- KScBr4 (C2/c): r2SCAN+rVV10 E_f -1.94 eV atom⁻¹
- Hf4MnGa3 (Pmm2): DFT (r2SCAN) E_f -0.43 eV atom⁻¹
- EuBeH4 (Pnma): DFT (r2SCAN) E_f -0.51 eV atom⁻¹
- Mg3ZrAg2 (P4/mmm): DFT (r2SCAN) E_f -0.12 eV atom⁻¹